Calculated properties

[HSE] Sr2MnO3F [P4/nmm]: calculated least direct gap = 2.99 eV, density = 5.13 g/cm³
[r²SCAN] Ca1 Co1 Ge2 [P21/m, monoclinic]: density = 5.63 g/cm³, energy above competing phases = 39 meV/atom, cohesive energy = 4.06 eV/atom, states at Fermi level = 0.46 per eV per atom